DFT results

Compound & Case & Functional & Remark & Log10 of the uptake rate on TiSi2(001) over that on SiO2 (250 °C) & Log10 of the uptake rate on TiSi2(001) over that on SiO2 (350 °C) \\
\hline
bare C54-TiSi$_{2}$(001) vs. a-SiO$_{2}$ (4.1 OH/nm²) & initial uptake of dicarbonyl(methylcyclopentadienyl)(nitrosyl)molybdenum with no inhibitor, precursor pressure of 10 Pa & transition-state theory on optB88-vdW//r2SCAN+rVV10 (no better than guessing on published processes) & r2SCAN+rVV10 missed its lab check on sticking probabilities; first steps on ideal surfaces, not a film's selectivity; one patch of a glass that a learned potential made; the slab has a lower form; this approach missed its lab check on selectivity; uptake on TiSi2(001) may be too high & 9.9 & 9.1 \\